First-principles data

crystal, symmetry, system, method, remark, electron work function [eV]
intermetallic Pt3Zn2, -, "(0001) surface slab, approximately 11 Å thick, {111} in cubic notation", LDA, -, 5.51
Nb3Ni5Sb5, C2, "(100) surface, 9.2 Å film", HSE06, -, 4.48
Fe2AgS3, -, "(001) film, about 11 Å thick, with Te for the outermost S", PBEsol, doubtful, 4.84
intermetallic MgTi5, "P-6m2, hexagonal", "(11-20) face, 5.8 Å thick layer", r2SCAN, -, 3.34